Relaxed structures from a DFT study of interstitial H near the interface of Si4O5N2 on Si(001)

They can include metastable forms and reference structures, such as a clean host or a free molecule. Learned potentials proposed many of the starting structures, and made any amorphous part.

A periodic cell (H7N22O54Si154, charge +1), relaxed in r2SCAN:
237
Lattice="11.5491 0 0 0 11.5491 0 -0.5436 -0.5228 28.8671" pbc="T T T"
O 10.911 7.297 0.17
O 3.305 11.328 0.318
O 0.397 11.354 0.294
Si 10.303 11.42 0.492
Si 9.296 3.845 0.571
O 5.146 6.026 0.587
Si 4.57 7.537 0.649
Si 4.947 11.252 0.621
Si 2.196 3.556 0.65
Si 5.199 3.282 0.825
Si 9.465 7.452 1.006
Si 2.269 7.595 1.006
Si 1.847 11.355 1.113
Si 9.559 1.79 1.806
O 5.547 8.072 1.841
Si 5.469 5.239 2.03
Si 1.787 5.531 2.006
Si 9.55 9.586 1.955
Si 5.485 1.456 2.133
Si 1.835 1.828 2.228
Si 9.373 5.519 2.227
Si 5.531 9.665 2.282
Si 1.817 9.428 2.373
Si 7.582 1.724 3.257
Si 11.35 1.863 3.405
Si 7.384 5.612 3.409
Si 11.402 5.565 3.415
Si 7.614 9.66 3.383
Si 3.641 5.567 3.491
Si 11.336 9.463 3.507
Si 3.695 1.728 3.625
Si 3.686 9.575 3.735
Si 7.492 3.657 4.723
Si 7.494 7.617 4.693
Si 7.579 -0.059 4.813
Si 11.376 3.711 4.846
Si 11.353 7.503 4.799
Si 11.358 11.455 4.779
Si 3.692 3.695 4.9
Si 3.693 7.518 4.86
Si 3.639 11.455 5.05
Si 9.412 3.713 6.145
Si 9.405 7.537 6.12
Si 1.663 -0.104 6.249
Si 5.657 -0.111 6.22
Si 9.471 -0.097 6.189
Si 1.741 3.693 6.223
Si 5.636 3.686 6.197
Si 1.731 7.541 6.173
Si 5.635 7.563 6.168
Si 5.642 5.636 7.537
Si 9.416 5.638 7.526
Si 1.705 9.481 7.523
Si 5.614 9.484 7.537
Si 9.441 9.479 7.495
Si 1.718 1.796 7.602
Si 5.62 1.792 7.58
Si 9.45 1.813 7.557
Si 1.74 5.637 7.565
Si 3.675 1.776 8.908
Si 7.531 1.8 8.927
Si 11.358 1.8 8.946
Si 3.693 5.646 8.902
Si 7.529 5.639 8.93
Si 11.35 5.645 8.912
Si 3.646 9.504 8.855
Si 7.536 9.483 8.892
Si 11.352 9.492 8.889
Si 3.655 7.606 10.243
Si 3.66 -0.152 10.255
Si -0.183 -0.147 10.285
Si 7.518 -0.14 10.255
Si -0.181 3.716 10.287
Si 3.683 3.698 10.255
Si 7.523 3.716 10.286
Si -0.181 7.597 10.262
Si 7.525 7.575 10.274
Si 5.582 -0.147 11.607
Si 9.427 -0.129 11.624
Si 1.766 3.684 11.626
Si 5.59 3.712 11.634
Si 9.445 3.687 11.632
Si 1.741 7.579 11.643
Si 5.573 7.65 11.605
Si 9.458 7.605 11.622
Si 1.762 -0.153 11.65
Si 9.51 5.644 12.899
Si 5.511 5.707 12.891
Si 1.748 1.77 13.025
Si 5.592 1.752 12.975
Si 9.415 1.766 13.014
Si 1.751 5.612 12.962
Si 9.395 9.53 13.006
Si 1.796 9.492 13.052
Si 5.64 9.546 13.052
Si 7.512 5.791 14.053
Si -0.156 5.496 14.327
Si -0.215 9.498 14.298
Si -0.207 1.724 14.369
Si 7.479 1.737 14.381
Si 3.702 1.804 14.369
Si 3.638 5.689 14.364
Si 3.753 9.502 14.451
Si 7.546 9.635 14.503
Si 7.323 3.873 15.291
Si -0.187 7.505 15.514
Si 7.519 7.561 15.598
Si 3.663 3.748 15.727
Si -0.239 -0.193 15.763
Si 3.759 -0.079 15.784
Si 11.224 3.578 15.802
Si 3.792 7.557 15.852
Si 7.609 -0.011 16.052
Si 9.044 3.869 16.769
Si 5.629 4.444 16.827
Si 9.465 7.111 16.804
Si 1.687 7.977 16.806
H 1.77 9.575 16.828
Si 1.738 -0.177 16.987
H 1.75 1.702 16.998
Si 1.724 3.279 16.987
Si 5.79 6.805 16.975
Si 5.578 -0.044 17.319
N 9.315 5.439 17.414
Si 9.66 -0.041 17.478
O 8.297 2.766 17.797
O 5.35 10.097 18.199
N 5.646 1.335 18.443
O 6.038 3.947 18.369
N 9.784 7.636 18.434
O 1.351 7.705 18.366
O 10.239 1.115 18.524
O 6.296 6.964 18.524
O 9.486 10.226 18.46
Si 6.898 2.59 18.63
O 1.962 3.634 18.563
Si 9.728 6.005 18.963
Si 1.844 -0.097 19.391
Si 9.387 8.935 19.44
O 11.153 5.442 19.478
N 3.558 -0.124 19.604
O 3.413 8.649 19.57
Si 4.433 9.919 19.556
Si 4.543 1.297 19.816
Si 1.818 8.33 19.789
N 1.045 1.436 19.931
Si 7.152 7.045 19.908
Si 10.857 1.299 20.034
N 7.8 8.655 20.02
O 7.407 2.3 20.125
Si 1.923 2.989 20.07
N 8.5 5.909 20.128
N 1.193 9.96 20.1
N 3.482 2.488 20.599
O 7.565 -0.32 20.806
O 1.376 7.073 20.782
O 10.369 9.012 20.781
O 5.415 9.693 20.813
O 10.589 -0.029 20.899
O 10.159 2.486 20.893
Si 0.449 5.671 20.851
H 6.149 6.815 20.947
O 1.325 4.252 20.979
Si 7.019 9.729 21.083
Si -0.114 10.182 21.214
Si 7.06 1.162 21.252
N 5.377 1.13 21.358
Si 9.016 5.627 21.745
N 10.748 5.839 22.047
H 2.925 0.477 22.103
Si 3.892 1.578 22.103
O 8.619 4.134 22.221
Si 9.265 2.658 22.27
O 8.018 1.626 22.465
O 8.096 6.685 22.555
O 7.319 9.258 22.612
O 0.523 10.388 22.693
Si 7.229 7.802 23.331
O 5.641 7.421 23.369
O 10.2 2.442 23.556
O 3.951 2.035 23.661
Si 10.959 6.149 23.737
H 1.201 4.66 23.786
O 10.805 7.737 24.074
Si 1.007 10.894 24.191
H 7.075 4.365 24.349
N 0.862 5.451 24.32
O 3.227 8.091 24.336
O 2.518 -0.072 24.38
O 9.638 5.524 24.462
O 0.066 0.566 24.657
Si 4.706 7.509 24.691
Si 3.583 1.032 24.937
N 7.838 7.741 24.928
Si 10.488 1.676 24.952
N 0.877 9.481 25.134
N 7.105 4.947 25.174
Si 8.381 6.076 25.331
Si 10.903 8.752 25.347
O 4.92 0.268 25.427
O 4.597 6.025 25.375
O 9.79 9.918 25.421
Si 2.199 8.502 25.546
O 9.203 0.925 25.588
N 5.379 8.618 25.821
O 10.984 2.804 25.982
Si 1.351 5.548 25.977
Si 7.06 8.829 26.039
N 7.274 10.551 26.021
O 3.027 1.948 26.145
Si 5.728 5.143 26.171
O 1.809 7.078 26.216
Si 8.901 11.018 26.234
O 2.478 4.468 26.401
Si 5.939 -0.082 26.66
O 10.874 7.915 26.724
O 2.962 9.384 26.654
N 5.096 3.668 26.795
Si 3.403 3.286 27.021
N 0.008 5.26 27.022
N 8.869 6.15 26.954
Si 4.456 9.104 27.172
O 6.498 1.298 27.303
Si -0.395 3.622 27.358
O 6.29 6.036 27.417
Si 10.457 6.512 27.434
O 7.455 8.381 27.556
O 9.231 11.019 27.826
Si 6.083 2.752 27.927
N 5.104 10.539 27.883
Si 7.622 6.795 27.954
O 0.727 2.825 28.193
O 4.377 7.891 28.22
O 9.898 3.604 28.341
O 7.436 3.451 28.471
H 1.204 7.329 28.521
N 3.192 2.985 28.735

A periodic cell (H7N22O54Si154, charge -1), relaxed in r2SCAN:
237
Lattice="11.5491 0 0 0 11.5491 0 -0.5436 -0.5228 28.8671" pbc="T T T"
O 10.906 7.292 0.164
O 3.302 11.326 0.317
O 0.393 11.352 0.293
Si 10.298 11.418 0.496
Si 2.195 3.557 0.647
Si 9.295 3.843 0.57
O 5.144 6.023 0.586
Si 4.568 7.535 0.648
Si 4.944 11.251 0.622
Si 5.197 3.282 0.823
Si 9.461 7.449 1.004
Si 2.268 7.591 1.008
Si 1.844 11.353 1.114
Si 9.559 1.788 1.808
O 5.552 8.072 1.831
Si 5.467 5.237 2.033
Si 1.787 5.526 2.01
Si 9.549 9.582 1.958
Si 5.485 1.456 2.131
Si 1.835 1.828 2.226
Si 9.37 5.517 2.226
Si 5.531 9.663 2.283
Si 1.816 9.426 2.373
Si 7.581 1.722 3.261
Si 11.352 1.86 3.407
Si 7.383 5.607 3.414
Si 11.4 5.561 3.418
Si 7.612 9.655 3.388
Si 3.641 5.562 3.496
Si 11.337 9.458 3.509
Si 3.694 1.726 3.625
Si 3.686 9.569 3.735
Si 7.493 3.653 4.731
Si 7.495 7.612 4.702
Si 7.581 -0.063 4.818
Si 11.354 7.499 4.804
Si 11.362 11.45 4.78
Si 3.694 3.69 4.907
Si 11.377 3.707 4.851
Si 3.693 7.514 4.866
Si 3.64 11.451 5.049
Si 9.408 7.533 6.129
Si 9.477 -0.102 6.19
Si 1.743 3.688 6.231
Si 5.637 3.68 6.207
Si 9.415 3.707 6.155
Si 1.732 7.537 6.182
Si 5.634 7.558 6.178
Si 5.655 11.433 6.222
Si 1.666 -0.109 6.252
Si 5.644 5.631 7.548
Si 9.42 5.633 7.537
Si 1.708 9.477 7.532
Si 5.613 9.482 7.545
Si 9.447 9.478 7.502
Si 1.723 1.789 7.609
Si 5.621 1.781 7.588
Si 9.458 1.803 7.562
Si 1.743 5.633 7.575
Si 3.677 1.765 8.92
Si 7.537 1.783 8.928
Si 3.695 5.639 8.915
Si 7.532 5.635 8.942
Si 11.354 5.638 8.926
Si 3.648 9.501 8.869
Si 7.538 9.486 8.895
Si 11.357 9.489 8.901
Si 11.365 1.79 8.957
Si -0.174 -0.153 10.305
Si 3.658 -0.159 10.277
Si 7.522 -0.147 10.273
Si -0.172 3.705 10.299
Si 3.683 3.688 10.266
Si 7.526 3.697 10.28
Si -0.172 7.593 10.275
Si 3.659 7.603 10.256
Si 7.533 7.582 10.276
Si 5.585 -0.143 11.627
Si 9.434 -0.132 11.642
Si 1.771 3.669 11.648
Si 5.6 3.696 11.632
Si 9.442 3.666 11.627
Si 9.462 7.608 11.63
Si 5.585 7.659 11.608
Si 1.764 -0.158 11.685
Si 1.748 7.568 11.663
Si 9.514 5.629 12.875
Si 5.528 5.701 12.863
Si 5.568 1.756 13.003
Si 9.437 1.762 13.037
Si 1.762 5.599 12.98
Si 9.424 9.527 13.031
Si 1.747 1.76 13.068
Si 1.802 9.478 13.082
Si 5.631 9.549 13.072
Si 7.522 5.768 14.038
Si -0.179 5.435 14.306
Si 3.688 5.651 14.341
Si -0.207 1.73 14.426
Si 7.481 1.732 14.374
Si 3.694 1.823 14.429
Si -0.199 9.461 14.352
Si 3.752 9.479 14.492
Si 7.553 9.624 14.504
Si 7.334 3.861 15.298
Si -0.157 7.423 15.496
Si 7.525 7.54 15.585
Si -0.187 -0.21 15.787
Si 3.728 -0.091 15.803
Si 3.552 3.783 15.772
Si 3.778 7.498 15.832
Si -0.202 3.587 15.87
Si 7.617 -0.016 16.051
Si 9.102 3.847 16.735
H 1.732 9.353 16.733
Si 5.593 4.421 16.784
Si 9.485 7.085 16.773
Si 1.686 7.836 16.818
Si 5.78 6.775 16.942
Si 1.741 0.173 17.024
H 1.742 1.669 17.081
Si 1.707 4.485 17.137
Si 5.569 -0.05 17.304
N 9.31 5.423 17.407
Si 9.687 -0.041 17.467
O 8.309 2.756 17.774
O 5.351 10.097 18.206
O 6.035 3.94 18.338
N 5.654 1.327 18.436
N 9.772 7.629 18.413
O 1.322 7.678 18.406
O 10.242 1.108 18.539
O 1.999 3.603 18.548
O 6.29 6.96 18.5
O 9.484 10.229 18.456
Si 6.905 2.593 18.596
Si 9.722 6 18.942
Si 1.837 -0.078 19.367
Si 9.389 8.931 19.416
O 11.137 5.443 19.495
N 3.557 -0.119 19.621
O 3.406 8.654 19.588
Si 4.421 9.926 19.552
Si 4.54 1.304 19.796
Si 1.804 8.341 19.783
Si 7.145 7.048 19.873
Si 10.868 1.305 20.041
N 1.042 1.449 19.989
Si 1.924 3.006 20.035
N 7.8 8.654 20.006
O 7.407 2.309 20.106
N 8.495 5.915 20.119
N 1.192 9.975 20.107
N 3.484 2.496 20.597
O 7.567 -0.318 20.803
Si 0.456 5.684 20.845
O 1.364 7.095 20.819
O 10.361 9.015 20.77
O 5.413 9.692 20.812
O 10.577 -0.019 20.919
O 10.148 2.493 20.895
H 6.156 6.822 20.929
O 1.33 4.272 20.986
Si 7.017 9.731 21.06
Si 7.054 1.17 21.226
Si -0.12 10.189 21.195
N 5.377 1.135 21.35
Si 9.013 5.628 21.724
N 10.741 5.842 22.048
H 2.929 0.475 22.11
Si 3.887 1.583 22.078
O 8.614 4.142 22.228
Si 9.251 2.661 22.256
O 8.002 1.634 22.453
O 8.097 6.67 22.57
O 7.318 9.255 22.598
O 0.498 10.376 22.699
Si 7.228 7.803 23.311
O 5.637 7.42 23.368
O 10.174 2.441 23.559
O 3.946 2.036 23.65
H 1.288 4.761 23.726
Si 10.952 6.15 23.724
O 10.789 7.738 24.077
Si 0.993 10.892 24.176
H 7.07 4.383 24.333
N 0.856 5.458 24.32
O 3.221 8.089 24.338
O 2.504 -0.073 24.384
O 9.648 5.523 24.483
O 0.054 0.561 24.662
Si 4.702 7.511 24.685
Si 3.575 1.036 24.916
Si 10.477 1.675 24.943
N 7.829 7.745 24.92
N 0.871 9.482 25.137
N 7.104 4.949 25.17
Si 8.379 6.083 25.321
Si 10.898 8.751 25.343
O 4.908 0.265 25.425
O 4.594 6.026 25.374
O 9.783 9.915 25.43
Si 2.191 8.502 25.546
O 9.195 0.926 25.597
N 5.373 8.619 25.819
O 10.974 2.797 25.983
Si 1.347 5.551 25.969
Si 7.054 8.83 26.03
N 7.267 10.552 26.02
O 3.027 1.951 26.135
Si 5.728 5.144 26.165
O 1.811 7.078 26.226
Si 8.894 11.018 26.237
O 2.476 4.473 26.4
Si 5.928 -0.082 26.653
O 10.872 7.916 26.724
O 2.956 9.383 26.654
N 5.095 3.671 26.791
N 8.861 6.155 26.949
Si 3.401 3.286 27.013
N 0.002 5.26 27.014
Si 4.451 9.102 27.17
O 6.487 1.297 27.299
Si -0.399 3.621 27.352
O 6.286 6.034 27.416
Si 10.451 6.512 27.427
O 7.446 8.383 27.55
O 9.221 11.015 27.83
Si 6.079 2.753 27.924
Si 7.618 6.797 27.949
N 5.098 10.537 27.881
O 0.727 2.829 28.187
O 4.372 7.887 28.215
O 9.899 3.608 28.342
O 7.438 3.444 28.463
H 1.204 7.32 28.522
N 3.191 2.985 28.728

A periodic cell (H7N22O54Si154, net moment 1 μB), relaxed in HSE06:
237
Lattice="11.5491 0 0 0 11.5491 0 -0.5436 -0.5228 28.8671" pbc="T T T"
O 10.912 7.281 0.163
O 3.299 11.32 0.338
O 0.391 11.353 0.322
Si 10.299 11.416 0.518
Si 9.298 3.83 0.573
O 5.147 6.03 0.609
Si 4.939 11.247 0.63
Si 2.196 3.563 0.662
Si 4.571 7.538 0.674
Si 5.182 3.289 0.831
Si 9.471 7.445 1
Si 2.271 7.587 1.035
Si 1.843 11.353 1.132
Si 9.564 1.786 1.827
O 5.549 8.074 1.86
Si 5.465 5.238 2.047
Si 1.795 5.525 2.034
Si 9.555 9.575 1.969
Si 5.48 1.458 2.135
Si 1.842 1.83 2.239
Si 9.378 5.513 2.225
Si 5.53 9.665 2.297
Si 1.816 9.426 2.391
Si 7.581 1.721 3.265
Si 11.357 1.862 3.418
Si 7.39 5.603 3.418
Si 11.402 5.559 3.428
Si 7.617 9.654 3.393
Si 3.645 5.565 3.513
Si 11.337 9.457 3.523
Si 3.699 1.726 3.636
Si 3.686 9.572 3.748
Si 7.495 3.651 4.734
Si 7.498 7.61 4.702
Si 7.582 -0.063 4.82
Si 11.355 7.497 4.812
Si 11.363 11.452 4.787
Si 3.698 3.691 4.915
Si 11.379 3.708 4.86
Si 3.696 7.517 4.876
Si 3.641 11.454 5.06
Si 9.407 7.534 6.132
Si 9.477 -0.1 6.193
Si 1.746 3.69 6.235
Si 5.642 3.681 6.211
Si 9.415 3.707 6.157
Si 1.734 7.537 6.186
Si 5.639 7.559 6.18
Si 5.66 11.433 6.224
Si 1.665 -0.108 6.257
Si 5.647 5.633 7.548
Si 9.42 5.634 7.536
Si 1.708 9.479 7.532
Si 5.617 9.483 7.545
Si 9.447 9.48 7.501
Si 1.722 1.791 7.61
Si 5.624 1.781 7.588
Si 9.457 1.805 7.564
Si 1.745 5.634 7.577
Si 3.678 1.766 8.915
Si 7.538 1.786 8.928
Si 3.698 5.642 8.912
Si 7.534 5.638 8.939
Si 11.354 5.641 8.922
Si 3.649 9.502 8.864
Si 7.54 9.488 8.895
Si 11.357 9.492 8.898
Si 11.364 1.792 8.954
Si 3.659 7.605 10.25
Si -0.175 -0.151 10.299
Si 3.66 -0.158 10.27
Si 7.522 -0.143 10.271
Si -0.173 3.709 10.292
Si 3.686 3.689 10.258
Si 7.527 3.703 10.276
Si -0.174 7.596 10.268
Si 7.533 7.583 10.273
Si 5.583 -0.142 11.621
Si 9.435 -0.132 11.637
Si 1.772 3.673 11.633
Si 5.601 3.701 11.624
Si 9.443 3.673 11.62
Si 9.463 7.614 11.623
Si 5.584 7.665 11.6
Si 1.765 -0.16 11.673
Si 1.747 7.574 11.652
Si 9.511 5.636 12.866
Si 5.531 5.706 12.852
Si 1.748 1.765 13.046
Si 5.579 1.761 12.989
Si 9.426 1.767 13.023
Si 1.762 5.601 12.963
Si 9.417 9.53 13.025
Si 1.801 9.479 13.072
Si 5.636 9.551 13.066
Si 7.521 5.783 14.029
Si -0.175 5.457 14.291
Si 3.685 5.676 14.323
Si -0.201 9.463 14.336
Si -0.207 1.7 14.393
Si 7.481 1.731 14.374
Si 3.695 1.802 14.401
Si 3.754 9.487 14.476
Si 7.553 9.635 14.502
Si 7.328 3.87 15.276
Si -0.166 7.433 15.499
Si 7.531 7.548 15.575
Si 3.642 3.781 15.72
Si -0.199 -0.215 15.784
Si 3.73 -0.089 15.8
Si 11.247 3.574 15.802
Si 3.797 7.511 15.823
Si 7.612 -0.01 16.052
Si 9.055 3.865 16.749
H 1.74 9.441 16.678
Si 5.626 4.446 16.794
Si 9.477 7.089 16.778
Si 1.699 7.94 16.777
Si 5.799 6.797 16.948
Si 1.736 0.187 17.005
H 1.72 1.696 17.007
Si 1.696 4.097 17.014
Si 5.563 -0.038 17.308
N 9.311 5.43 17.412
Si 9.677 -0.038 17.469
O 8.289 2.758 17.767
O 5.346 10.111 18.201
O 6.034 3.942 18.336
N 5.638 1.34 18.431
N 9.766 7.636 18.409
O 1.384 7.677 18.354
O 9.478 10.227 18.442
O 10.237 1.107 18.537
O 1.99 3.599 18.547
O 6.307 6.974 18.5
Si 6.892 2.59 18.601
Si 9.718 6.012 18.951
Si 1.839 -0.074 19.356
Si 9.389 8.939 19.416
O 11.139 5.456 19.481
N 3.554 -0.113 19.609
O 3.42 8.66 19.581
Si 4.426 9.936 19.552
Si 4.534 1.307 19.799
Si 1.822 8.339 19.756
Si 7.153 7.062 19.883
Si 10.861 1.295 20.043
N 1.038 1.449 19.968
N 7.805 8.668 20.012
O 7.401 2.302 20.1
Si 1.916 2.995 20.051
N 8.498 5.929 20.126
N 1.196 9.969 20.066
N 3.475 2.494 20.595
O 7.562 -0.311 20.824
Si 0.451 5.691 20.837
O 1.369 7.092 20.773
O 10.38 9.013 20.75
O 5.417 9.706 20.805
O 10.596 -0.036 20.906
O 10.147 2.468 20.91
H 6.151 6.836 20.927
O 1.323 4.273 20.961
Si 7.017 9.736 21.073
Si 7.047 1.176 21.233
Si -0.098 10.178 21.183
N 5.37 1.145 21.341
Si 9.017 5.639 21.734
N 10.748 5.859 22.043
H 2.927 0.472 22.1
Si 3.884 1.58 22.083
O 8.633 4.145 22.213
Si 9.25 2.659 22.269
O 7.985 1.653 22.456
O 8.086 6.677 22.562
O 7.307 9.25 22.602
O 0.537 10.362 22.674
Si 7.217 7.801 23.32
O 5.63 7.42 23.374
O 3.953 2.026 23.649
O 10.157 2.432 23.576
H 1.25 4.728 23.741
Si 10.951 6.156 23.73
O 10.792 7.738 24.089
Si 1.002 10.882 24.165
N 0.848 5.452 24.319
O 3.225 8.079 24.348
O 2.503 -0.064 24.377
H 7.071 4.372 24.35
O 9.633 5.533 24.459
O 0.042 0.54 24.625
Si 4.705 7.505 24.699
Si 3.58 1.032 24.922
N 7.819 7.743 24.923
Si 10.48 1.655 24.951
N 0.877 9.475 25.128
N 7.107 4.948 25.178
Si 8.376 6.086 25.32
O 4.905 0.253 25.428
O 4.607 6.023 25.384
Si 10.906 8.747 25.358
O 9.784 9.899 25.464
O 9.209 0.907 25.617
Si 2.193 8.489 25.55
N 5.37 8.614 25.833
O 11.003 2.765 25.989
Si 1.341 5.538 25.969
Si 7.05 8.827 26.041
N 7.266 10.548 26.039
O 3.042 1.953 26.136
Si 5.736 5.142 26.178
O 1.804 7.064 26.219
Si 8.896 11.006 26.264
O 2.471 4.462 26.394
Si 5.92 -0.09 26.662
O 10.893 7.904 26.731
O 2.952 9.361 26.665
N 5.096 3.674 26.805
N 8.87 6.161 26.941
Si 3.403 3.288 27.017
N -0.003 5.243 27.011
Si 4.446 9.094 27.185
O 6.464 1.293 27.308
Si -0.404 3.605 27.354
O 6.3 6.026 27.428
Si 10.459 6.503 27.428
O 7.449 8.376 27.554
Si 6.068 2.747 27.937
Si 7.63 6.795 27.947
N 5.089 10.532 27.89
O 9.218 11.01 27.856
O 0.709 2.835 28.223
O 4.371 7.894 28.245
O 9.873 3.582 28.314
O 7.422 3.42 28.501
H 1.211 7.298 28.545
N 3.183 2.993 28.731
